We ran RPBE on rescaled rev-vdW-DF2 geometries on Ge in place of one Si atom in the top plane of the Mo/Si-terminated tetragonal MoSi2(110) surface (remark: the same calculation in rev-vdW-DF2 missed its lab check on pure metals) and found that its substitution energy (Ge taken from solid Ge, Si returned to solid Si) is 0.31 eV and its segregation energy (from the like site 4.5 Å deep, negative if this site is favored) is -0.40 eV.
When tin incorporated at one Si lattice site 0.4 Å beneath the NbSi$_{2}$(10-12) surface (Si-terminated) is calculated with BEEF-vdW on rescaled rev-vdW-DF2 geometries (remark: the same calculation in rev-vdW-DF2 missed its lab check on pure metals), the substitution energy (Sn taken from solid α-Sn, Si returned to solid Si) is -0.21 eV and the segregation energy (from the like site 4.1 Å deep, negative if this site is favored) is -1.86 eV.
When substitutional aluminum on an tantalum site in a-Ta$_{50}$Si$_{20}$N$_{30}$ (averaged over sites) is calculated with PBEsol on r2SCAN geometries (remark: not checked against measurements; a learned potential made the glass), the substitution energy (against bulk Al and bulk Ta) is 0.87 eV.
We ran rev-vdW-DF2 on one W atom filling a single Ni vacancy 3.8 Å beneath the Si-terminated (111) facet of NiSi$_{2}$ (remark: this method missed its lab check on pure metals) and found that its substitution energy (W taken from solid W, Ni returned to ferromagnetic solid Ni) is 2.36 eV.
When H substituting for one Ti atom at a depth of 4.7 Å in Si-terminated C54 TiSi$_{2}$(111) (axes a < b < c, H sits at the side of the vacancy, whose formation is included) is calculated with BEEF-vdW on rescaled rev-vdW-DF2 geometries (remark: the same calculation in rev-vdW-DF2 missed its lab check on pure metals; the clean surface is partly reconstructed), the substitution energy (H taken from gaseous ½ H2, Ti returned to solid Ti) is 4.13 eV.
When C in place of one Sc atom 2.6 Å below the Al/Sc-terminated Al3Sc(111) surface (C relaxes off the site) is calculated with rev-vdW-DF2 (remark: this method missed its lab check on pure metals), the substitution energy (C taken from gaseous CH4 minus 2 H2, Sc returned to solid Sc) is 4.12 eV and the segregation energy (from the like site 4.9 Å deep, negative if this site is favored) is -0.39 eV.
We ran rev-vdW-DF2 on one Ta atom filling a single Si vacancy in the uppermost plane of the Co/Si-terminated CoSi (100) facet (remark: this method missed its lab check on pure metals; the clean slab may be magnetic) and found that its substitution energy (Ta taken from solid Ta, Si returned to solid Si) is 1.13 eV.
We ran rev-vdW-DF2 on Sb substituting for one Ru atom in the outermost plane of stepped Ru(10-15) (remark: this method missed its lab check on pure metals) and found that its substitution energy (Sb taken from gaseous SbH3 minus 3/2 H2, Ru returned to solid Ru) is -4.08 eV and its segregation energy (from the like site 3.9 Å deep, negative if this site is favored) is -3.52 eV.
We ran RPBE on rescaled rev-vdW-DF2 geometries on Ru in place of one Mo atom 0.6 Å below the Si-terminated Mo3Si(110) surface (remark: the same calculation in rev-vdW-DF2 missed its lab check on pure metals) and found that its substitution energy (Ru taken from solid Ru, Mo returned to solid Mo) is 0.11 eV and its segregation energy (from the like site 4.1 Å deep, negative if this site is favored) is -0.32 eV.
When substitutional iridium on an ruthenium site in a-Ru$_{50}$Zr$_{50}$ (averaged over sites) is calculated with r²SCAN (remark: not checked against measurements; a learned potential made the glass), the substitution energy (against bulk Ir and bulk Ru) is -0.98 eV.
We ran BEEF-vdW on rescaled rev-vdW-DF2 geometries on one I-for-Al substitution 4.7 Å deep in θ-CuAl$_{2}$(001) with Al termination (remark: the same calculation in rev-vdW-DF2 missed its lab check on pure metals; run without spin, though it may be magnetic) and found that its substitution energy (I taken from gaseous HI minus ½ H2, Al returned to solid Al) is 2.48 eV.
We ran RPBE on rescaled rev-vdW-DF2 geometries on the Ge_Ni substitutional defect 4.4 Å beneath the Ni-terminated (100) surface of δ-Ni$_{2}$Si (cell edges b₀ < a₀ < c₀) (remark: the same calculation in rev-vdW-DF2 missed its lab check on pure metals; the clean slab may be magnetic) and found that its substitution energy (Ge taken from solid Ge, Ni returned to ferromagnetic solid Ni) is 2.21 eV.
When a single magnesium solute atom on a substitutional site 2.2 Å below the (110) surface of niobium is calculated with r2SCAN+rVV10 on rescaled rev-vdW-DF2 geometries (remark: the same calculation in rev-vdW-DF2 missed its lab check on pure metals), the substitution energy (Mg taken from solid Mg, Nb returned to solid Nb) is 1.10 eV and the segregation energy (from the like site 4.6 Å deep, negative if this site is favored) is 0.27 eV.
We ran PBEsol on r2SCAN geometries on substitutional titanium on an tungsten site in a-WN (averaged over sites) (remark: not checked against measurements; a learned potential made the glass) and found that its substitution energy (against bulk Ti and bulk W) is -2.35 eV.
When O-doped stepped Ir(211) (one dopant atom on the Ir site 0.7 Å below the surface) (off-site relaxation of O) is calculated with rev-vdW-DF2 (remark: this method missed its lab check on pure metals; metastable, as the impurity lies over 1 eV lower away from the site), the substitution energy (O taken from gaseous H2O minus H2, Ir returned to solid Ir) is 2.08 eV and the segregation energy (from the like site 4.6 Å deep, negative if this site is favored) is -2.07 eV.
We ran r2SCAN+rVV10 on rescaled rev-vdW-DF2 geometries on one Cu atom filling a single Ta vacancy 1.3 Å beneath the Al-terminated (110) facet of Al$_{3}$Ta (off-site relaxation of Cu) (remark: the same calculation in rev-vdW-DF2 missed its lab check on pure metals) and found that its substitution energy (Cu taken from solid Cu, Ta returned to solid Ta) is 1.79 eV and its segregation energy (from the like site 4.0 Å deep, negative if this site is favored) is -0.09 eV.
When Mg in place of one Rh atom 3.7 Å below the Rh(100) surface is calculated with rev-vdW-DF2 (remark: this method missed its lab check on pure metals), the substitution energy (Mg taken from solid Mg, Rh returned to solid Rh) is -0.63 eV.
We ran r2SCAN+rVV10 on rescaled rev-vdW-DF2 geometries on I in place of one Al atom 2.1 Å below the Al/Ni-terminated NiAl(110) surface (remark: the same calculation in rev-vdW-DF2 missed its lab check on pure metals) and found that its substitution energy (I taken from gaseous HI minus ½ H2, Al returned to solid Al) is 4.84 eV and its segregation energy (from the like site 4.2 Å deep, negative if this site is favored) is -0.33 eV.
We ran BEEF-vdW on rescaled rev-vdW-DF2 geometries on iodine incorporated at one Si lattice site 4.2 Å beneath the TaSi$_{2}$(10-12) surface (Si-terminated) (remark: the same calculation in rev-vdW-DF2 missed its lab check on pure metals) and found that its substitution energy (I taken from gaseous HI minus ½ H2, Si returned to solid Si) is 4.03 eV.
When Ge_Ir in IrAl(110) (Al/Ir-terminated, site depth 4.4 Å) is calculated with r2SCAN+rVV10 on rescaled rev-vdW-DF2 geometries (remark: the same calculation in rev-vdW-DF2 missed its lab check on pure metals), the substitution energy (Ge taken from solid Ge, Ir returned to solid Ir) is 3.65 eV.
When a single arsenic solute atom on a substitutional site 4.6 Å below the (100) surface of molybdenum is calculated with BEEF-vdW on rescaled rev-vdW-DF2 geometries (remark: the same calculation in rev-vdW-DF2 missed its lab check on pure metals), the substitution energy (As taken from gaseous AsH3 minus 3/2 H2, Mo returned to solid Mo) is 0.08 eV.
When Br-substituted Ti(0001) (one host atom replaced in the top layer) (off-site relaxation of Br) is calculated with rev-vdW-DF2 (remark: this method missed its lab check on pure metals; magnetic, but relaxed without spin; metastable, as the impurity lies lower away from the site), the substitution energy (Br taken from gaseous HBr minus ½ H2, Ti returned to solid Ti) is -2.07 eV and the segregation energy (from the like site 4.5 Å deep, negative if this site is favored) is -2.71 eV.
When Ta in place of one Al atom 2.4 Å below the Al(111) surface is calculated with r2SCAN+rVV10 on rescaled rev-vdW-DF2 geometries (remark: the same calculation in rev-vdW-DF2 missed its lab check on pure metals), the substitution energy (Ta taken from solid Ta, Al returned to solid Al) is -0.62 eV and the segregation energy (from the like site 4.7 Å deep, negative if this site is favored) is 0.33 eV.
We ran RPBE on rescaled rev-vdW-DF2 geometries on copper incorporated at one Si lattice site 1.5 Å beneath the CoSi$_{2}$(111) surface (Si-terminated) (off-site relaxation of Cu) (remark: the same calculation in rev-vdW-DF2 missed its lab check on pure metals; the thin clean slab is slightly more stable with its upper planes slid) and found that its substitution energy (Cu taken from solid Cu, Si returned to solid Si) is 0.93 eV and its segregation energy (from the like site 6.1 Å deep, negative if this site is favored) is -0.28 eV.